crystal, symmetry, case, theory, remark, result
Mg2Zn2S3Te, R3m, -, SevenNet-l3i5 (machine-learned potential), without LO-TO splitting, top optical phonon 353 cm-1
2H-AuAlO2, P63/mmc, -, r²SCAN, without LO-TO splitting, top optical phonon 798 cm-1
V4MoAl intermetallic, P4/mmm, -, r²SCAN, -, lowest optical phonon at the zone centre (negative if imaginary) 99.06 cm⁻¹
Cu2BiAlOSe3, P1, -, r2SCAN+D3(BJ)-ATM, -, volume 20.2 Å³/atom
indium scandium oxide (In3ScO6), R-3, -, r2SCAN+D3(BJ), without LO-TO splitting, top optical phonon 680 cm-1
AuInPd2 intermetallic, P4/mmm, -, vdW-DF2, -, density of states within about 0.2 eV of the Fermi level 0.322 states/eV per atom
calcium strontium bromide (CaSr2Br6), R-3m, -, LDA, -, calculated band gap 4.26 eV
SrCaAg2 intermetallic, Fm-3m, -, optPBE-vdW, without LO-TO splitting, top optical phonon 155 cm-1
Cu2CdSnSSe3, Cm, +2% uniaxial strain along [010], HISS, -, volume 23.8 Å³/atom
magnesium lutetium titanium oxide (MgLu2TiO6), R-3, -, PBEsol, doubtful: two programs disagree under PBEsol, mean lattice thermal conductivity at 300 K 3.051 W/(m K); lattice thermal conductivity across the c axis at 300 K 3.254 W/(m K); lattice thermal conductivity along the c axis at 300 K 2.646 W/(m K); mean lattice thermal conductivity at 300 K with a single isotope of each element 3.061 W/(m K)
Ba3La intermetallic, P-6m2, constrained to the Ba3Sr lattice, HSE06, without LO-TO splitting, top optical phonon 73 cm-1
BAlAs2, Pmm2, "+3% biaxial strain parallel to (001), zero out-of-plane strain", r²SCAN, -, "energy relative to the unstrained cell 21.58 meV/atom; mean in-plane stress, positive in tension 6.001 GPa"
yttrium sulfide (Y3S2), R-3m, -, PET-OMat-S (machine-learned potential), -, elastic constant C44 43.61 GPa; Poisson's ratio (Hill average) 0.267; longitudinal speed of sound in a polycrystal 5.173 km/s; transverse speed of sound in a polycrystal 2.917 km/s; elastic Debye temperature 334.6 K
CaGeIn4O8, R3m, -, SevenNet-0 (machine-learned potential), -, bulk modulus 92 GPa
Rb2HgGeSe4, I-42m, "biaxial ε∥ = -1.5%, (100) plane", PBEsol, -, "energy relative to the unstrained cell 2.280 meV/atom; mean in-plane stress, positive in tension -0.859 GPa"
Al3InSb2Bi2, Fmm2, -, r²SCAN, -, hole mass (harmonic mean over directions) 0.078 m_e; highest zone-centre vibration of the computed cell 314.6 cm⁻¹; energy of mixing from In2SbBi and Al2SbBi in the P-4m2 structure 3.881 meV/atom
Lu3InS6, R3, -, PBEsol, -, calculated smallest direct gap 2.069 eV
In6BiPt3 intermetallic, Cm, -, r²SCAN, doubtful: the cell and its end members may not have kept one structure, energy of mixing from In3Bi2 and In3Pt2 in the P-3m1 structure 76.25 meV/atom
strontium thallium gallium phosphide (Sr2TlGa3P4), Cm, -, PBEsol, doubtful: it relaxed to a cell whose proportions differ from the given one's by over 8%, volume 23.1 Å³/atom
NaMgAgF6, P312, on the lattice of NaMgCuF6, TASK, "doubtful: a missing or small moment may come from starting with too little spin, or none", density of states within about 0.2 eV of the Fermi level 1.164 states/eV per atom
CaMnF6, R-3, +1% biaxial strain in the (0001) plane, r²SCAN, -, lowest optical phonon at the zone centre (negative if imaginary) 101.7 cm⁻¹
Ge4SeTe3, P4/mmm, -, r²SCAN, -, energy of formation -0.01 eV/atom
RbSnInBr4Cl2, C2, "biaxial ε∥ = -0.8%, (001) plane", r²SCAN, -, lattice constant a 7.070 Å; lattice constant b 12.79 Å; lattice constant c 7.409 Å; density 3.522 g/cm³; mean distance to the nearest neighbour 2.724 Å; shortest distance from Rb to its first shell of neighbours 3.269 Å
MgGe2, R-3m, -, PET-OMAD-S (machine-learned potential), -, elastic constant C44 26.93 GPa; Poisson's ratio (Hill average) 0.277; longitudinal speed of sound in a polycrystal 4.511 km/s; transverse speed of sound in a polycrystal 2.507 km/s; elastic Debye temperature 303.8 K
Ti3Ir2NiAl3 intermetallic, P-62m, -, optB88-vdW, -, volume 15.0 Å³/atom
NbTa2Mo5 intermetallic, I4/mmm, -, r²SCAN, -, resistivity from phonons at 300 K (in the basal plane) 4.662 μΩ cm; resistivity from phonons at 300 K (along c) 4.635 μΩ cm; electron-phonon coupling constant λ 0.247; electrons' mean free path at 300 K 18.18 nm
WPt5 intermetallic, P-62m, +3% strain applied along the [1-100] axis, r2SCAN+SOC, -, volume 15.4 Å³/atom
yttrium hafnium zirconium phosphide (Y3Hf2ZrP6), C2/m, -, PET-MAD-S 1.6 (machine-learned potential), -, transverse speed of sound in a polycrystal 3.234 km/s; elastic Debye temperature 392.1 K
NiSn, P63/mmc, -, WC, -, lowest optical phonon at the zone centre (negative if imaginary) 145.4 cm⁻¹
Nb3WS8, R-3m, -, rVV10, -, energy of formation -1.00 eV/atom
strontium calcium oxide (SrCaO4), C2/m, -, r2SCAN+D3(BJ), -, mean electronic relative permittivity 3.162; long-wavelength refractive index (mean over directions) 1.778
calcium hafnium antimonide (CaHfSb), P4/nmm, -, rev-vdW-DF2, doubtful: it includes the strain energy of another functional's geometry, energy of formation -0.67 eV/atom